Simulation summary

## zirconium (Fm-3m), hafnium at a substitutional site (Hf_Zr), 1 of 27 replaced
r2SCAN+SOC results
electronic DOS in a window of about ±0.4 eV centered on the Fermi energy: 1.400 states/eV per atom

## La6CoSn2 (P-62m)
DFT-HSE06 results
electronic DOS in a window of about ±0.4 eV centered on the Fermi energy: 0.945 states/eV per atom

## PdNiCuIn2 (P3m1), silver incorporated on the palladium sublattice (Ag_Pd) (next to 4 Cu, 4 In and 3 Ni), 25% Ag-doped
HSE03 results
electronic DOS in a window of about ±0.4 eV centered on the Fermi energy: 0.366 states/eV per atom

## HfTiTe4 (Imma), scandium incorporated on the hafnium sublattice (Sc_Hf), 1 of 4 replaced
DFT-r2SCAN results
electronic DOS in a window of about ±0.4 eV centered on the Fermi energy: 0.289 states/eV per atom

## Nb5Si3 (Fmmm), In substituting for Si (site 3 of 3), 1 in 12
DFT-r2SCAN results
electronic DOS in a window of about ±0.4 eV centered on the Fermi energy: 0.371 states/eV per atom

## Zr2Pt3NiSi4 (P-4m2)
HSE12 results
electronic DOS in a window of about ±0.4 eV centered on the Fermi energy: 0.196 states/eV per atom

## MgLaPt4Al2 (R-3m), neutral platinum interstitial (Pt_i), 32-site supercell
r2SCAN+SOC results
electronic DOS in a window of about ±0.4 eV centered on the Fermi energy: 0.360 states/eV per atom

## TiIrGe (P-6m2), antimony incorporated on the germanium sublattice (Sb_Ge), 1 of 12 replaced
mBEEF results
electronic DOS in a window of about ±0.4 eV centered on the Fermi energy: 0.605 states/eV per atom